{"formula": "Ba2BiNbO6", "sg": "R-3", "xc": "r2SCAN, of the electrons alone, at long wavelengths", "birefringence magnitude": 0.019, "n": 2.341}
{"formula": "Ta3O7F", "sg": "P2/c, no. 13", "xc": "r2SCAN, of the electrons alone, at long wavelengths", "birefringence magnitude": 0.381, "n": 2.240}
{"formula": "zinc-blende LiF", "sg": "F-43m", "xc": "r2SCAN, of the electrons alone, at long wavelengths", "birefringence magnitude": 0.000, "n": 1.355, "expt.": "LiF (Fm-3m): refractive index 1.327 (at 5000 nm)"}
{"formula": "BaCN2", "sg": "I4/mcm, no. 140", "xc": "HSE06, of the electrons alone, at long wavelengths", "birefringence magnitude": 0.195, "n": 1.896}
{"formula": "NbNaO3 (phase Q)", "xc": "r2SCAN, of the electrons alone, at long wavelengths", "birefringence magnitude": 0.116, "n": 2.241}
{"formula": "defect chalcopyrite In2CdTe4", "sg": "I-4, no. 82", "xc": "r2SCAN, of the electrons alone, at long wavelengths", "birefringence magnitude": 0.008, "n": 2.909}
{"formula": "NbTiLuO6", "sg": "Cm, no. 8", "xc": "HSE06, of the electrons alone, at long wavelengths", "birefringence magnitude": 0.157, "n": 2.060}
{"formula": "Ca2PbO4", "sg": "Pbam", "xc": "HSE06, of the electrons alone, at long wavelengths", "birefringence magnitude": 0.102, "n": 1.984}
{"formula": "Na2B2O5H2", "sg": "P2/c, no. 13", "xc": "HSE06, of the electrons alone, at long wavelengths", "birefringence magnitude": 0.164, "n": 1.504}
{"formula": "CdLi4P2", "sg": "R-3m, no. 166", "xc": "r2SCAN, of the electrons alone, at long wavelengths", "birefringence magnitude": 0.692, "n": 2.483}
{"formula": "K2TeOF4", "sg": "Cmcm, no. 63", "xc": "r2SCAN, of the electrons alone, at long wavelengths", "birefringence magnitude": 0.039, "n": 1.536}
{"formula": "Bi4Te2O9Br2", "sg": "P4mm, no. 99", "xc": "r2SCAN, of the electrons alone, at long wavelengths", "birefringence magnitude": 0.261, "n": 2.460}
{"formula": "Na2CdSnTe4", "sg": "I-42m", "xc": "r2SCAN, of the electrons alone, at long wavelengths", "birefringence magnitude": 0.504, "n": 2.925}
{"formula": "MoCa3O6", "sg": "P2_1/c, no. 14", "xc": "HSE06, of the electrons alone, at long wavelengths", "birefringence magnitude": 0.039, "n": 2.016}
{"formula": "zircon-type ScPO4", "xc": "HSE06, of the electrons alone, at long wavelengths", "birefringence magnitude": 0.121, "n": 1.824}
{"formula": "Bi2PbPo2Te2", "sg": "R-3m, no. 166", "xc": "r2SCAN, of the electrons alone, at long wavelengths", "birefringence magnitude": 0.507, "n": 5.684}
{"formula": "AlNa3F6", "sg": "R3, no. 146", "xc": "r2SCAN, of the electrons alone, at long wavelengths", "birefringence magnitude": 0.000, "n": 1.350, "expt.": "AlNa3F6 (cryolite, P21/c): size of the birefringence 0.001 (single crystal, at 589 nm); AlNa3F6 (cryolite, monoclinic, P21/c): refractive index 1.3389 (at 589 nm)"}
{"formula": "AlSb2S4Cl", "sg": "C2/m, no. 12", "xc": "r2SCAN, of the electrons alone, at long wavelengths", "birefringence magnitude": 0.439, "n": 2.850}
{"formula": "TlKCl2", "sg": "I4/mmm, no. 139", "xc": "r2SCAN, of the electrons alone, at long wavelengths", "birefringence magnitude": 0.007, "n": 1.933}
{"formula": "Au3Rb2CsAs2", "sg": "R-3m, no. 166", "xc": "r2SCAN, of the electrons alone, at long wavelengths", "birefringence magnitude": 0.417, "n": 2.697}
{"formula": "Ba2HgO3", "sg": "Immm", "xc": "r2SCAN, of the electrons alone", "birefringence magnitude": 0.550, "n": 2.320}
{"formula": "Zn3Ge2Te5", "sg": "P3m1, no. 156", "xc": "r2SCAN, of the electrons alone, at long wavelengths", "birefringence magnitude": 0.684, "n": 3.794}
{"formula": "TaHgF6", "sg": "C2/m, no. 12", "xc": "HSE06, of the electrons alone, at long wavelengths", "birefringence magnitude": 0.150, "n": 1.441}
{"formula": "TaO2(ClO2)", "sg": "C2", "xc": "r2SCAN, of the electrons alone, at long wavelengths", "birefringence magnitude": 0.266, "n": 2.038}
{"formula": "Y2SiO4CN2", "sg": "P-1, no. 2", "xc": "r2SCAN, of the electrons alone, at long wavelengths", "birefringence magnitude": 0.270, "n": 1.929}
{"formula": "Ta4Pb5O15", "sg": "C2, no. 5", "xc": "HSE06, of the electrons alone, at long wavelengths", "birefringence magnitude": 0.098, "n": 2.291}
{"formula": "wurtzite-stannite CdCu2GeS4", "xc": "r2SCAN, of the electrons alone, at long wavelengths", "birefringence magnitude": 0.127, "n": 2.795}
{"formula": "demicheleite-(Br) (BiSBr)", "xc": "r2SCAN, of the electrons alone", "birefringence magnitude": 0.502, "n": 2.706}
{"formula": "LuNaKF5", "sg": "Ama2, no. 40", "xc": "r2SCAN, of the electrons alone, at long wavelengths", "birefringence magnitude": 0.020, "n": 1.432}
{"formula": "Y2PbBr4Cl4", "sg": "C2/m, no. 12", "xc": "r2SCAN, of the electrons alone, at long wavelengths", "birefringence magnitude": 0.196, "n": 1.845}
{"formula": "CdHgPCl", "sg": "C2/m, no. 12", "xc": "r2SCAN, of the electrons alone, at long wavelengths", "birefringence magnitude": 0.375, "n": 2.753}
{"formula": "CaF2", "sg": "Pnma", "xc": "HSE06, of the electrons alone, at long wavelengths", "birefringence magnitude": 0.000, "n": 1.492, "expt.": "CaF2 (Fm-3m): size of the birefringence 0.0025 (evaporated film, from columnar microstructure, optic axis normal to film), refractive index 1.43 (mean index)"}